Within r²SCAN, Al$_{2}$AgSi$_{2}$As$_{5}$ [#5] is found to have a magnetization M of 0.00 μB per atom. A (1 0 -3)-oriented surface of Zr$_{3}$HfMg$_{2}$N$_{6}$ [#2] was studied in r²SCAN, where its surface energy per unit area equals 1.45 J/m2. Within Meep, on PBEsol, tungsten aluminum boride MAB phase (gap: HSE06, wavelength: 365, period: 100, width: 30, height: 150) is found to have a polarization extinction ratio (PER) of the wire grid at 365 nm of 56.4 dB and a transmittance of the wire-grid polariser at a wavelength of 365 nm of 58 %. Within r2SCAN+rVV10, CaLi$_{16}$Na$_{6}$P$_{8}$ [#225] is found to have a magnetization M of 0.00 μB per atom. RhNi$_{3}$LiCs$_{2}$Te$_{6}$ [#166] was studied in r2SCAN+rVV10, where its computed minimum vertical gap between the valence and conduction bands equals 0.69 eV. Within r2SCAN+rVV10, Rb2HgZn2GeTe6 [C2/c] is found to have a volume of 35.0 Å³ per atom. MgNa$_{3}$N [#129] was studied in r²SCAN, where its magnetization M equals 0.00 μB per atom. PdPo [#194] was studied in r²SCAN, where its direction-averaged CLTE at 300 K (full QHA with r2SCAN) equals 15.7 ×10⁻⁶ K⁻¹ and its fraction of the positive contribution to thermal expansion canceled by modes with negative Grüneisen parameters at 300 K (r2SCAN) equals 0.00 %. Ta$_{3}$O$_{9}$B [#74] was studied in HSE, where its computed energy gap equals 4.00 eV. La$_{2}$Ge [#139] (compare: elements) was studied in RPBE, where its bandgap computed using the RPBE functional equals 0.00 eV. ZnYGe [#194] was studied in r²SCAN, where its computed energy gap equals 0.00 eV. TiCsBO$_{4}$ [#186] was studied in r²SCAN, where its heat of formation equals -2.80 eV/atom. Hf3TiNi4Ge4 [P-43m] was studied in r²SCAN, where its volume equals 16.0 Å³ per atom. Within r2SCAN+U, Ti$_{3}$Mn$_{2}$GeO$_{12}$ [#65] is found to have a magnetization M of 0.00 μB per atom. Ni3Ge2 [Cmcm] was studied in r²SCAN, where its mass density equals 8.76 g/cm3, its energy above the lowest-energy combination of other phases equals 25 meV per atom, its E$_{coh}$ per atom equals 4.59 eV/atom and its DOS at the Fermi level equals 0.35 per eV per atom. A (0001)-oriented surface of AlSiCN [#156] was studied in r²SCAN (remark: may be polar), where its surface energy per unit area equals 3.62 J/m2.